Relaxed structures from a DFT study of Pd at the Σ19 (116)[1-10] symmetric tilt grain boundary in bcc Mo

They can include metastable forms and reference structures, such as a clean host or a free molecule. Learned potentials proposed many of the starting structures, and made any amorphous part.

A periodic cell (Mo108Pd), relaxed in r2SCAN with the first 14 atoms held:
109
Lattice="4.4559 6.867 0 -4.4559 6.867 0 0 0 28.1963" pbc="T T T"
Mo 1.114 2.808 0.49
Mo -1.114 4.983 0.503
Mo 1.114 9.675 0.49
Mo -1.114 11.85 0.503
Mo -3.342 7.111 1.03
Mo 1.114 7.111 1.03
Mo -1.114 2.448 1.872
Mo -1.114 9.315 1.872
Mo -1.114 6.894 26.593
Mo 3.342 6.894 26.593
Mo 1.114 4.845 27.133
Mo 1.114 11.712 27.133
Mo -1.114 2.544 27.307
Mo -1.114 9.411 27.307
Mo 1.113 4.704 2.188
Mo 1.112 11.572 2.188
Mo -1.116 6.808 2.62
Mo 3.339 6.809 2.62
Mo 1.112 2.086 3.305
Mo 1.112 8.953 3.304
Mo -1.118 4.304 3.717
Mo -1.117 11.171 3.717
Mo -3.346 6.456 4.205
Mo 1.11 6.455 4.205
Mo -1.118 1.746 4.781
Mo -1.118 8.613 4.784
Mo 1.108 3.933 5.252
Mo 1.109 10.801 5.253
Mo -1.121 6.105 5.734
Mo 3.337 6.104 5.731
Mo -3.349 8.261 6.282
Mo 1.108 8.261 6.279
Mo -1.12 3.571 6.779
Mo -1.122 10.434 6.776
Mo -3.349 5.74 7.274
Mo 1.106 5.741 7.274
Mo -1.125 7.896 7.814
Mo 3.336 7.9 7.804
Mo 1.105 3.208 8.307
Mo 1.107 10.076 8.307
Mo -1.121 5.383 8.803
Mo 3.334 5.376 8.792
Mo -3.352 7.548 9.318
Mo 1.104 7.551 9.307
Mo -1.122 2.854 9.849
Mo -1.126 9.705 9.839
Mo 1.101 5.034 10.296
Mo 1.104 11.889 10.292
Mo 3.328 7.196 10.847
Mo -1.122 7.189 10.875
Mo 1.1 2.472 11.373
Mo 1.109 9.328 11.37
Mo -1.134 4.711 11.823
Mo -1.126 11.546 11.788
Mo 1.186 6.88 12.308
Mo -3.455 6.863 12.372
Mo -1.132 2.079 12.974
Mo -1.126 8.867 12.965
Mo 1.145 4.329 13.199
Mo 1.071 11.179 13.21
Mo 1.075 1.923 14.614
Mo -1.1 4.021 14.614
Pd 0.186 6.426 14.623
Mo -2.266 6.507 14.613
Mo 1.17 8.84 14.626
Mo -1.13 10.847 14.603
Mo 3.433 6.572 15.097
Mo 1.175 4.365 16.033
Mo 1.082 11.197 16.034
Mo -1.111 2.145 16.326
Mo -1.111 8.898 16.299
Mo -3.417 6.897 16.891
Mo 1.206 6.915 16.931
Mo -1.107 4.77 17.42
Mo -1.105 11.579 17.46
Mo 1.124 2.533 17.886
Mo 1.123 9.387 17.892
Mo -1.107 7.246 18.391
Mo 3.35 7.249 18.391
Mo 1.123 5.091 18.953
Mo 1.121 11.94 18.962
Mo -1.104 2.919 19.41
Mo -1.108 9.766 19.417
Mo -3.334 7.612 19.935
Mo 1.122 7.612 19.941
Mo -1.105 5.449 20.444
Mo 3.351 5.445 20.446
Mo 1.121 3.285 20.955
Mo 1.122 10.152 20.956
Mo -1.109 7.973 21.438
Mo 3.351 7.974 21.439
Mo -3.334 5.824 21.994
Mo 1.119 5.825 21.993
Mo -1.107 3.651 22.472
Mo -1.109 10.515 22.474
Mo -3.338 8.349 22.973
Mo 1.12 8.348 22.974
Mo -1.11 6.184 23.497
Mo 3.347 6.183 23.498
Mo 1.118 4.025 24.019
Mo 1.118 10.892 24.018
Mo -1.11 1.821 24.445
Mo -1.11 8.688 24.444
Mo 1.118 6.55 25.065
Mo -3.338 6.551 25.065
Mo -1.111 4.417 25.533
Mo -1.11 11.284 25.533
Mo 1.116 2.177 25.944
Mo 1.116 9.042 25.945

A periodic cell (Mo107Pd), relaxed in r2SCAN with the first 14 atoms held:
108
Lattice="4.4559 6.867 0 -4.4559 6.867 0 0 0 28.1963" pbc="T T T"
Mo 1.114 2.808 0.49
Mo -1.114 4.983 0.503
Mo 1.114 9.675 0.49
Mo -1.114 11.85 0.503
Mo -3.342 7.111 1.03
Mo 1.114 7.111 1.03
Mo -1.114 2.448 1.872
Mo -1.114 9.315 1.872
Mo -1.114 6.894 26.593
Mo 3.342 6.894 26.593
Mo 1.114 4.845 27.133
Mo 1.114 11.712 27.133
Mo -1.114 2.544 27.307
Mo -1.114 9.411 27.307
Mo 1.114 4.703 2.205
Mo 1.114 11.57 2.205
Mo -1.114 6.81 2.645
Mo 3.342 6.809 2.647
Mo 1.115 2.087 3.325
Mo 1.114 8.954 3.325
Mo -1.114 4.298 3.745
Mo -1.114 11.168 3.745
Mo -3.342 6.455 4.237
Mo 1.114 6.455 4.237
Mo -1.114 1.744 4.814
Mo -1.113 8.613 4.814
Mo 1.114 3.931 5.292
Mo 1.115 10.798 5.291
Mo -1.113 6.104 5.774
Mo 3.342 6.101 5.779
Mo -3.342 8.257 6.326
Mo 1.115 8.257 6.326
Mo -1.114 3.565 6.831
Mo -1.113 10.435 6.829
Mo -3.341 5.739 7.324
Mo 1.114 5.739 7.324
Mo -1.113 7.895 7.869
Mo 3.342 7.892 7.877
Mo 1.117 3.205 8.364
Mo 1.112 10.072 8.364
Mo -1.114 5.379 8.841
Mo 3.342 5.376 8.875
Mo -3.345 7.544 9.398
Mo 1.119 7.545 9.398
Mo -1.113 2.836 9.921
Mo -1.113 9.714 9.913
Mo 1.113 5.039 10.358
Mo 1.116 11.905 10.358
Mo -1.113 7.184 10.941
Mo 3.343 7.171 10.985
Mo 1.118 2.463 11.447
Mo 1.112 9.329 11.448
Mo -1.113 4.71 11.82
Mo -1.114 11.545 11.906
Mo -3.33 6.853 12.529
Mo 1.104 6.854 12.53
Mo -1.113 8.867 13.012
Mo -1.114 2.03 13.059
Mo 1.096 4.353 13.241
Mo 1.133 11.223 13.241
Mo 1.166 1.952 14.607
Mo -1.113 4.071 14.586
Mo 1.064 8.819 14.608
Pd -1.113 10.969 14.635
Mo 3.342 6.739 15.009
Mo -1.115 6.653 15.119
Mo 1.058 4.444 15.965
Mo 1.172 11.309 15.965
Mo -1.113 2.17 16.283
Mo -1.114 8.989 16.296
Mo -3.355 6.935 16.689
Mo 1.128 6.935 16.691
Mo -1.113 11.642 17.331
Mo -1.114 4.8 17.425
Mo 1.114 2.575 17.815
Mo 1.113 9.442 17.815
Mo -1.114 7.282 18.323
Mo 3.341 7.275 18.297
Mo 1.116 5.129 18.89
Mo 1.112 11.996 18.89
Mo -1.114 2.942 19.363
Mo -1.114 9.819 19.365
Mo -3.344 7.639 19.841
Mo 1.117 7.639 19.842
Mo -1.114 5.484 20.41
Mo 3.342 5.479 20.377
Mo 1.119 3.312 20.901
Mo 1.109 10.179 20.901
Mo -1.114 8.004 21.394
Mo 3.341 8.002 21.391
Mo -3.343 5.849 21.948
Mo 1.115 5.849 21.948
Mo -1.114 3.673 22.434
Mo -1.114 10.542 22.434
Mo -3.342 8.365 22.928
Mo 1.114 8.366 22.928
Mo -1.113 6.202 23.468
Mo 3.342 6.198 23.462
Mo 1.113 4.04 23.987
Mo 1.116 10.907 23.987
Mo -1.114 1.834 24.422
Mo -1.114 8.705 24.419
Mo -3.342 6.562 25.04
Mo 1.114 6.561 25.039
Mo -1.114 4.425 25.516
Mo -1.113 11.294 25.516
Mo 1.114 2.184 25.923
Mo 1.113 9.05 25.923

A periodic cell (Mo107Pd), relaxed in r2SCAN with the first 14 atoms held:
108
Lattice="4.4559 6.867 0 -4.4559 6.867 0 0 0 28.1963" pbc="T T T"
Mo 1.114 2.808 0.49
Mo -1.114 4.983 0.503
Mo 1.114 9.675 0.49
Mo -1.114 11.85 0.503
Mo -3.342 7.111 1.03
Mo 1.114 7.111 1.03
Mo -1.114 2.448 1.872
Mo -1.114 9.315 1.872
Mo -1.114 6.894 26.593
Mo 3.342 6.894 26.593
Mo 1.114 4.845 27.133
Mo 1.114 11.712 27.133
Mo -1.114 2.544 27.307
Mo -1.114 9.411 27.307
Mo 1.115 4.692 2.206
Mo 1.114 11.557 2.207
Mo -1.114 6.796 2.642
Mo 3.342 6.796 2.642
Mo 1.114 2.064 3.322
Mo 1.114 8.926 3.318
Mo -1.116 4.275 3.742
Mo -1.112 11.142 3.743
Mo -3.342 6.426 4.23
Mo 1.114 6.421 4.237
Mo -1.112 8.572 4.81
Mo 3.342 8.572 4.81
Mo 1.115 3.889 5.286
Mo 1.115 10.754 5.286
Mo -1.112 6.055 5.766
Mo 3.342 6.055 5.766
Mo -3.341 8.205 6.321
Mo 1.115 8.202 6.321
Mo -1.108 3.509 6.821
Mo -1.118 10.376 6.821
Mo -3.341 5.678 7.303
Mo 1.115 5.675 7.336
Mo -1.11 7.827 7.872
Mo 3.341 7.827 7.871
Mo 1.115 3.139 8.351
Mo 1.115 9.994 8.353
Mo -1.109 5.307 8.836
Mo 3.34 5.306 8.836
Mo -3.34 7.458 9.376
Mo 1.116 7.45 9.402
Mo -1.111 2.749 9.907
Mo -1.113 9.616 9.906
Mo 1.115 11.83 10.3
Mo 1.115 4.936 10.394
Mo -1.095 7.087 10.994
Mo 3.327 7.087 10.993
Mo 1.116 2.277 11.4
Mo 1.116 9.202 11.431
Mo -1.184 4.606 11.786
Mo -1.042 11.474 11.787
Mo -3.34 6.788 12.531
Mo 1.116 6.843 12.627
Mo -1.082 2.009 13.073
Pd 1.115 4.21 13.101
Mo -1.144 8.875 13.074
Mo 1.115 11.079 13.17
Mo -1.115 4.209 14.522
Mo -1.109 11.075 14.523
Mo 1.115 1.913 14.63
Mo 1.115 8.835 14.618
Mo -1.145 6.739 15.168
Mo 3.374 6.74 15.168
Mo 1.116 4.538 15.854
Mo 1.116 11.417 15.943
Mo -1.112 2.307 16.277
Mo -1.113 9.174 16.278
Mo 1.115 7.03 16.713
Mo -3.341 7.034 16.758
Mo -1.112 4.885 17.382
Mo -1.114 11.752 17.383
Mo 1.115 2.681 17.806
Mo 1.115 9.539 17.81
Mo -1.108 7.381 18.319
Mo 3.337 7.38 18.319
Mo -3.34 5.211 18.894
Mo 1.115 5.208 18.858
Mo -1.111 3.029 19.362
Mo -1.115 9.896 19.362
Mo 1.115 7.715 19.846
Mo -3.341 7.717 19.855
Mo -1.113 5.554 20.398
Mo 3.343 5.555 20.397
Mo 1.115 3.379 20.896
Mo 1.115 10.243 20.897
Mo -1.113 8.066 21.398
Mo 3.343 8.066 21.397
Mo -3.341 5.907 21.947
Mo 1.115 5.906 21.94
Mo -1.113 3.728 22.434
Mo -1.113 10.595 22.434
Mo -3.341 8.417 22.93
Mo 1.115 8.415 22.929
Mo -1.112 6.243 23.467
Mo 3.343 6.243 23.467
Mo 1.115 4.078 23.985
Mo 1.115 10.942 23.985
Mo -1.112 1.869 24.421
Mo -1.114 8.736 24.421
Mo -3.341 6.585 25.042
Mo 1.115 6.584 25.04
Mo -1.113 4.446 25.519
Mo -1.113 11.313 25.519
Mo 1.114 2.203 25.923
Mo 1.114 9.07 25.922

A periodic cell (Mo107Pd), relaxed in r2SCAN with the first 14 atoms held:
108
Lattice="4.4559 6.867 0 -4.4559 6.867 0 0 0 28.1963" pbc="T T T"
Mo 1.114 2.808 0.49
Mo -1.114 4.983 0.503
Mo 1.114 9.675 0.49
Mo -1.114 11.85 0.503
Mo -3.342 7.111 1.03
Mo 1.114 7.111 1.03
Mo -1.114 2.448 1.872
Mo -1.114 9.315 1.872
Mo -1.114 6.894 26.593
Mo 3.342 6.894 26.593
Mo 1.114 4.845 27.133
Mo 1.114 11.712 27.133
Mo -1.114 2.544 27.307
Mo -1.114 9.411 27.307
Mo 1.114 4.699 2.202
Mo 1.114 11.565 2.202
Mo -1.114 6.804 2.638
Mo 3.341 6.804 2.638
Mo 1.113 2.079 3.32
Mo 1.113 8.945 3.32
Mo -1.114 4.292 3.736
Mo -1.115 11.159 3.736
Mo -3.343 6.444 4.23
Mo 1.113 6.445 4.229
Mo -1.113 1.732 4.801
Mo -1.115 8.599 4.802
Mo 1.114 3.914 5.282
Mo 1.114 10.783 5.279
Mo -1.113 6.087 5.761
Mo 3.34 6.088 5.761
Mo -3.342 8.238 6.315
Mo 1.113 8.237 6.32
Mo -1.116 3.549 6.811
Mo -1.112 10.416 6.811
Mo -3.343 5.72 7.314
Mo 1.113 5.711 7.314
Mo -1.11 7.873 7.845
Mo 3.337 7.873 7.845
Mo 1.113 10.053 8.342
Mo 1.113 3.168 8.351
Mo -1.11 5.353 8.835
Mo 3.337 5.353 8.834
Mo -3.341 7.507 9.37
Mo 1.114 7.521 9.378
Mo -1.113 2.807 9.894
Mo -1.114 9.674 9.893
Mo 1.114 5.02 10.326
Mo 1.114 11.881 10.326
Mo -1.12 7.155 10.912
Mo 3.348 7.155 10.911
Mo 1.114 2.403 11.434
Mo 1.114 9.31 11.408
Mo -1.121 4.669 11.819
Mo -1.109 11.536 11.819
Mo -3.342 6.81 12.491
Pd 1.116 6.844 12.704
Mo -1.17 1.949 13.041
Mo -1.059 8.816 13.042
Mo 1.113 4.196 13.176
Mo 1.114 11.153 13.206
Mo 1.115 1.89 14.601
Mo -1.103 4.062 14.566
Mo -1.126 10.931 14.565
Mo 1.113 8.806 14.703
Mo -1.109 6.637 15.148
Mo 3.335 6.638 15.149
Mo 1.114 4.445 15.955
Mo 1.113 11.317 15.959
Mo -1.115 2.186 16.3
Mo -1.114 9.053 16.299
Mo -3.343 6.948 16.739
Mo 1.113 6.953 16.752
Mo -1.109 4.807 17.408
Mo -1.12 11.674 17.408
Mo 1.113 2.588 17.826
Mo 1.113 9.468 17.851
Mo -1.114 7.305 18.332
Mo 3.34 7.304 18.332
Mo 1.113 5.143 18.9
Mo 1.114 12.014 18.899
Mo -1.115 2.959 19.378
Mo -1.113 9.826 19.377
Mo -3.342 7.653 19.864
Mo 1.114 7.653 19.867
Mo -1.115 5.496 20.409
Mo 3.342 5.496 20.409
Mo 1.114 3.324 20.912
Mo 1.114 10.192 20.918
Mo -1.115 8.016 21.407
Mo 3.342 8.015 21.407
Mo -3.342 5.861 21.957
Mo 1.114 5.862 21.957
Mo -1.113 3.685 22.445
Mo -1.115 10.552 22.445
Mo -3.342 8.377 22.939
Mo 1.114 8.377 22.94
Mo -1.113 6.209 23.474
Mo 3.342 6.209 23.474
Mo 1.114 4.047 23.995
Mo 1.115 10.914 23.996
Mo -1.114 1.842 24.427
Mo -1.114 8.709 24.427
Mo -3.342 6.566 25.046
Mo 1.114 6.566 25.046
Mo -1.114 4.43 25.522
Mo -1.114 11.297 25.522
Mo 1.114 2.188 25.929
Mo 1.114 9.055 25.928

A periodic cell (Mo107Pd), relaxed in r2SCAN with the first 14 atoms held:
108
Lattice="4.4559 6.867 0 -4.4559 6.867 0 0 0 28.1963" pbc="T T T"
Mo 1.114 2.808 0.49
Mo -1.114 4.983 0.503
Mo 1.114 9.675 0.49
Mo -1.114 11.85 0.503
Mo -3.342 7.111 1.03
Mo 1.114 7.111 1.03
Mo -1.114 2.448 1.872
Mo -1.114 9.315 1.872
Mo -1.114 6.894 26.593
Mo 3.342 6.894 26.593
Mo 1.114 4.845 27.133
Mo 1.114 11.712 27.133
Mo -1.114 2.544 27.307
Mo -1.114 9.411 27.307
Mo 1.115 4.702 2.201
Mo 1.115 11.569 2.201
Mo -1.114 6.809 2.639
Mo 3.342 6.808 2.639
Mo 1.115 2.084 3.32
Mo 1.114 8.951 3.32
Mo -1.114 4.3 3.736
Mo -1.114 11.166 3.736
Mo -3.342 6.453 4.228
Mo 1.114 6.453 4.228
Mo -1.113 1.744 4.806
Mo -1.113 8.611 4.806
Mo 1.115 3.929 5.282
Mo 1.114 10.796 5.282
Mo -1.114 6.1 5.765
Mo 3.343 6.101 5.765
Mo -3.341 8.255 6.315
Mo 1.114 8.255 6.315
Mo -1.113 3.565 6.812
Mo -1.113 10.43 6.815
Mo -3.342 5.737 7.312
Mo 1.115 5.737 7.312
Mo -1.113 7.89 7.856
Mo 3.342 7.891 7.855
Mo 1.114 3.2 8.35
Mo 1.115 10.067 8.35
Mo -1.114 5.376 8.845
Mo 3.343 5.372 8.841
Mo -3.341 7.539 9.375
Mo 1.115 7.538 9.375
Mo -1.113 2.843 9.882
Mo -1.113 9.698 9.9
Mo 1.118 5.037 10.338
Mo 1.112 11.905 10.338
Mo -1.112 7.178 10.945
Mo 3.343 7.183 10.937
Mo 1.119 2.444 11.424
Mo 1.112 9.312 11.424
Mo -1.113 4.703 11.837
Mo -1.113 11.557 11.838
Mo -3.346 6.845 12.494
Mo 1.12 6.846 12.495
Mo -1.113 2.066 12.962
Mo -1.114 8.895 13.05
Mo 1.115 4.306 13.225
Mo 1.115 11.172 13.225
Mo 1.09 1.851 14.625
Mo -1.113 4.021 14.59
Mo 1.141 8.719 14.626
Mo -1.113 10.898 14.616
Pd 3.343 6.735 14.706
Mo -1.114 6.598 15.119
Mo 1.105 4.405 15.98
Mo 1.124 11.273 15.98
Mo -1.114 2.155 16.327
Mo -1.113 9.023 16.275
Mo -3.336 6.928 16.763
Mo 1.109 6.928 16.763
Mo -1.114 4.781 17.41
Mo -1.114 11.671 17.404
Mo 1.113 2.561 17.84
Mo 1.115 9.428 17.84
Mo -1.114 7.274 18.322
Mo 3.342 7.287 18.342
Mo 1.116 5.126 18.909
Mo 1.113 11.993 18.909
Mo -1.113 2.945 19.384
Mo -1.113 9.803 19.367
Mo -3.342 7.636 19.877
Mo 1.115 7.636 19.877
Mo -1.113 5.479 20.403
Mo 3.342 5.472 20.411
Mo 1.113 3.309 20.917
Mo 1.115 10.176 20.917
Mo -1.114 7.996 21.401
Mo 3.342 7.998 21.404
Mo -3.343 5.847 21.96
Mo 1.116 5.848 21.959
Mo -1.113 3.671 22.446
Mo -1.113 10.536 22.443
Mo -3.34 8.365 22.942
Mo 1.113 8.365 22.943
Mo -1.113 6.199 23.473
Mo 3.343 6.198 23.474
Mo 1.115 4.038 23.996
Mo 1.114 10.905 23.996
Mo -1.114 1.833 24.427
Mo -1.113 8.702 24.426
Mo -3.341 6.56 25.048
Mo 1.115 6.56 25.048
Mo -1.113 4.424 25.522
Mo -1.113 11.291 25.521
Mo 1.114 2.183 25.93
Mo 1.114 9.05 25.93

A periodic cell (Mo108Pd), relaxed in r2SCAN with the first 14 atoms held:
109
Lattice="4.4559 6.867 0 -4.4559 6.867 0 0 0 28.1963" pbc="T T T"
Mo 1.114 2.808 0.49
Mo -1.114 4.983 0.503
Mo 1.114 9.675 0.49
Mo -1.114 11.85 0.503
Mo -3.342 7.111 1.03
Mo 1.114 7.111 1.03
Mo -1.114 2.448 1.872
Mo -1.114 9.315 1.872
Mo -1.114 6.894 26.593
Mo 3.342 6.894 26.593
Mo 1.114 4.845 27.133
Mo 1.114 11.712 27.133
Mo -1.114 2.544 27.307
Mo -1.114 9.411 27.307
Mo 1.114 4.699 2.181
Mo 1.114 11.566 2.181
Mo -1.114 6.801 2.61
Mo 3.341 6.8 2.611
Mo 1.113 2.069 3.294
Mo 1.114 8.937 3.294
Mo -1.115 4.29 3.707
Mo -1.115 11.158 3.705
Mo -3.343 6.438 4.194
Mo 1.114 6.438 4.195
Mo -1.113 1.725 4.765
Mo -1.114 8.591 4.767
Mo 1.114 3.909 5.237
Mo 1.114 10.776 5.237
Mo -1.114 6.076 5.713
Mo 3.342 6.08 5.712
Mo -3.341 8.229 6.263
Mo 1.112 8.228 6.263
Mo -1.114 3.534 6.758
Mo -1.114 10.404 6.754
Mo -3.342 5.705 7.252
Mo 1.113 5.705 7.251
Mo -1.114 7.856 7.783
Mo 3.342 7.859 7.777
Mo 1.11 3.163 8.282
Mo 1.118 10.03 8.282
Mo -1.113 5.331 8.766
Mo 3.342 5.333 8.755
Mo -3.347 7.496 9.298
Mo 1.12 7.496 9.298
Mo -1.114 2.803 9.82
Mo -1.114 9.631 9.783
Mo 1.119 4.986 10.264
Mo 1.11 11.854 10.264
Mo -1.113 7.141 10.828
Mo 3.342 7.157 10.774
Mo 1.109 2.4 11.369
Mo 1.12 9.267 11.37
Mo -1.113 11.339 11.666
Mo -1.114 4.646 11.765
Mo -3.207 6.867 12.363
Mo 0.979 6.865 12.363
Mo -1.115 2.124 12.961
Mo -1.114 8.847 13.103
Mo 1.14 4.301 13.176
Mo 1.088 11.168 13.176
Pd 3.342 6.363 13.339
Mo 1.091 1.899 14.615
Mo -1.114 4.126 14.567
Mo 1.137 8.767 14.617
Mo -1.115 10.889 14.63
Mo -1.115 6.642 15.219
Mo 3.342 6.583 15.694
Mo 1.105 4.397 16.008
Mo 1.123 11.264 16.008
Mo -1.114 9.032 16.347
Mo -1.114 2.213 16.373
Mo -3.314 6.933 16.872
Mo 1.084 6.933 16.871
Mo -1.114 4.773 17.455
Mo -1.114 11.622 17.518
Mo 1.113 2.579 17.901
Mo 1.115 9.445 17.901
Mo -1.114 7.287 18.403
Mo 3.342 7.315 18.503
Mo 1.11 5.126 18.974
Mo 1.12 11.992 18.974
Mo -1.114 2.95 19.444
Mo -1.114 9.806 19.446
Mo -3.337 7.64 19.938
Mo 1.11 7.64 19.939
Mo -1.114 5.482 20.467
Mo 3.342 5.482 20.483
Mo 1.113 3.309 20.968
Mo 1.116 10.176 20.968
Mo -1.114 8.007 21.459
Mo 3.342 8.01 21.485
Mo -3.339 5.854 22.007
Mo 1.113 5.854 22.007
Mo -1.113 3.678 22.492
Mo -1.113 10.544 22.494
Mo -3.339 8.37 22.98
Mo 1.112 8.371 22.981
Mo -1.113 6.203 23.51
Mo 3.343 6.204 23.515
Mo 1.115 4.043 24.026
Mo 1.114 10.91 24.026
Mo -1.114 1.838 24.46
Mo -1.114 8.703 24.455
Mo -3.341 6.563 25.073
Mo 1.115 6.563 25.073
Mo -1.113 4.43 25.543
Mo -1.113 11.295 25.545
Mo 1.115 2.185 25.947
Mo 1.114 9.052 25.947

A slab (Mo108Pd), relaxed in r2SCAN with the first 14 atoms held:
109
Lattice="4.4559 6.867 0 -4.4559 6.867 0 0 0 39.98" pbc="T T F"
Mo -1.113 6.954 18.646
Mo 3.343 6.954 18.646
Mo 1.115 4.88 19.193
Mo 1.115 11.747 19.193
Mo -1.113 2.616 19.312
Mo -1.113 9.483 19.312
Mo 1.115 2.745 20.704
Mo -1.113 4.949 20.741
Mo 1.115 9.612 20.704
Mo -1.113 11.816 20.741
Mo -3.341 7.062 21.288
Mo 1.115 7.062 21.288
Mo -1.113 2.389 22.086
Mo -1.113 9.256 22.086
Pd 1.116 6.259 5.972
Mo -1.099 4.206 6.482
Mo -1.125 11.073 6.482
Mo 1.116 8.851 6.935
Mo 1.116 1.892 7.016
Mo -1.154 6.537 7.412
Mo 3.386 6.536 7.412
Mo 1.116 4.353 7.808
Mo 1.116 11.324 7.785
Mo -1.124 2.298 8.274
Mo -1.101 9.165 8.275
Mo -3.34 6.987 8.847
Mo 1.116 6.993 8.8
Mo -1.114 4.827 9.392
Mo -1.11 11.694 9.392
Mo 1.116 2.648 9.925
Mo 1.116 9.522 9.874
Mo -1.108 7.348 10.397
Mo 3.34 7.348 10.396
Mo -3.34 5.176 10.89
Mo 1.116 5.175 10.875
Mo -1.113 3 11.396
Mo -1.112 9.867 11.396
Mo -3.34 7.698 11.921
Mo 1.116 7.698 11.897
Mo -1.111 5.539 12.438
Mo 3.342 5.539 12.438
Mo 1.116 10.245 12.948
Mo 1.116 3.379 12.962
Mo -1.113 8.066 13.435
Mo 3.344 8.066 13.435
Mo -3.34 5.909 13.978
Mo 1.115 5.909 13.972
Mo -1.113 3.736 14.469
Mo -1.112 10.603 14.469
Mo -3.34 8.425 14.963
Mo 1.115 8.425 14.957
Mo -1.112 6.26 15.51
Mo 3.343 6.26 15.51
Mo 1.115 4.107 16.025
Mo 1.115 10.973 16.022
Mo -1.113 1.896 16.448
Mo -1.112 8.762 16.448
Mo -3.341 6.623 17.089
Mo 1.115 6.624 17.086
Mo -1.113 4.499 17.546
Mo -1.113 11.366 17.546
Mo 1.115 2.257 17.934
Mo 1.115 9.123 17.934
Mo 1.115 4.636 22.432
Mo 1.115 11.504 22.432
Mo -1.113 6.749 22.875
Mo 3.343 6.749 22.875
Mo 1.115 2.022 23.544
Mo 1.115 8.889 23.544
Mo -1.113 4.238 23.96
Mo -1.113 11.105 23.96
Mo -3.34 6.387 24.46
Mo 1.115 6.387 24.46
Mo -1.113 8.547 25.034
Mo 3.343 8.547 25.034
Mo 1.115 3.866 25.512
Mo 1.116 10.733 25.512
Mo -1.112 6.037 26.004
Mo 3.343 6.037 26.004
Mo -3.34 8.195 26.545
Mo 1.116 8.195 26.545
Mo -1.112 3.508 27.028
Mo -1.112 10.375 27.028
Mo -3.34 5.67 27.539
Mo 1.116 5.67 27.539
Mo -1.112 7.83 28.076
Mo 3.344 7.83 28.076
Mo 1.116 3.131 28.585
Mo 1.116 9.998 28.585
Mo -1.112 5.31 29.096
Mo 3.344 5.31 29.096
Mo -3.34 7.481 29.575
Mo 1.116 7.481 29.575
Mo -1.112 2.793 30.084
Mo -1.112 9.66 30.084
Mo 1.116 4.961 30.584
Mo 1.116 11.828 30.584
Mo -1.112 7.121 31.166
Mo 3.344 7.121 31.166
Mo 1.116 2.433 31.706
Mo 1.116 9.3 31.706
Mo -1.112 4.553 32.185
Mo -1.112 11.42 32.185
Mo -3.34 6.642 32.557
Mo 1.116 6.642 32.557
Mo -1.112 2.056 32.983
Mo -1.112 8.923 32.983
Mo 1.116 4.296 33.48
Mo 1.116 11.164 33.48

A slab (Mo107Pd), relaxed in r2SCAN with the first 14 atoms held:
108
Lattice="4.4559 6.867 0 -4.4559 6.867 0 0 0 39.98" pbc="T T F"
Mo -1.113 6.954 18.646
Mo 3.343 6.954 18.646
Mo 1.115 4.88 19.193
Mo 1.115 11.747 19.193
Mo -1.113 2.616 19.312
Mo -1.113 9.483 19.312
Mo 1.115 2.745 20.704
Mo -1.113 4.949 20.741
Mo 1.115 9.612 20.704
Mo -1.113 11.816 20.741
Mo -3.341 7.062 21.288
Mo 1.115 7.062 21.288
Mo -1.113 2.389 22.086
Mo -1.113 9.256 22.086
Mo -1.113 4.173 6.5
Mo -1.113 11.04 6.501
Mo 1.115 1.927 6.998
Mo 1.115 8.794 6.998
Mo -1.113 6.519 7.424
Mo 3.343 6.519 7.424
Mo 1.115 4.429 7.795
Mo 1.115 11.296 7.795
Mo -1.113 2.31 8.275
Mo -1.113 9.177 8.275
Mo -3.341 6.998 8.815
Mo 1.115 6.998 8.815
Mo -1.113 4.838 9.397
Mo -1.113 11.705 9.396
Mo 1.115 2.671 9.897
Mo 1.115 9.538 9.897
Mo -1.113 7.358 10.406
Mo 3.343 7.359 10.406
Mo -3.341 5.186 10.884
Mo 1.115 5.186 10.884
Mo -1.113 3.008 11.396
Mo -1.113 9.875 11.395
Mo -3.341 7.707 11.907
Mo 1.115 7.707 11.907
Mo -1.113 5.546 12.44
Mo 3.343 5.545 12.44
Mo 1.115 3.385 12.954
Mo 1.115 10.251 12.953
Mo -1.113 8.073 13.436
Mo 3.343 8.073 13.436
Mo -3.341 5.915 13.975
Mo 1.115 5.915 13.975
Mo -1.113 3.742 14.47
Mo -1.113 10.609 14.47
Mo -3.341 8.429 14.959
Mo 1.115 8.429 14.959
Mo -1.113 6.264 15.511
Mo 3.343 6.264 15.511
Mo 1.115 4.11 16.024
Mo 1.115 10.977 16.023
Mo -1.113 1.899 16.448
Mo -1.113 8.766 16.448
Mo -3.341 6.626 17.087
Mo 1.115 6.626 17.088
Mo -1.113 4.5 17.547
Mo -1.113 11.367 17.547
Mo 1.115 2.258 17.934
Mo 1.115 9.125 17.934
Mo 1.115 4.635 22.434
Mo 1.115 11.504 22.434
Mo -1.112 6.748 22.873
Mo 3.342 6.748 22.873
Mo 1.115 2.023 23.545
Mo 1.115 8.887 23.539
Mo -1.113 4.236 23.96
Mo -1.112 11.103 23.96
Mo -3.341 6.387 24.46
Mo 1.115 6.384 24.466
Mo -1.113 8.546 25.033
Mo 3.343 8.546 25.033
Mo 1.115 3.863 25.514
Mo 1.115 10.73 25.513
Mo -1.113 6.035 26.001
Mo 3.343 6.035 26.001
Mo -3.341 8.193 26.543
Mo 1.115 8.196 26.533
Mo -1.11 3.505 27.027
Mo -1.116 10.372 27.027
Mo -3.341 5.662 27.537
Mo 1.115 5.669 27.564
Mo -1.115 7.826 28.074
Mo 3.345 7.826 28.074
Mo 1.115 3.133 28.591
Mo 1.115 9.994 28.581
Mo -1.098 5.307 29.094
Mo 3.328 5.307 29.094
Mo -3.341 7.459 29.569
Mo 1.115 7.479 29.562
Mo -1.117 2.787 30.082
Mo -1.109 9.654 30.082
Mo 1.115 11.829 30.582
Mo 1.115 4.967 30.662
Mo -1.092 7.122 31.176
Mo 3.322 7.122 31.176
Mo 1.115 2.355 31.649
Mo 1.115 9.278 31.699
Mo -1.185 4.518 32.163
Mo -1.041 11.385 32.163
Mo -3.341 6.648 32.535
Mo 1.115 6.797 32.516
Mo -1.02 2.143 33.002
Mo -1.206 9.01 33.002
Pd 1.115 4.233 33.515
Mo 1.115 11.141 33.477
